Calculated properties

| crystal | symmetry | theory | remark | enthalpy of mixing ΔH_mix from the Pmmm end members Sr2IrPtN2 and Sr2IrPtC2 [meV atom⁻¹] |
|---|---|---|---|---|
| Pt2Ir2Sr4CN3 | Fmmm | r2SCAN | doubtful: the cell and its end members may not have kept one structure | -47.24 |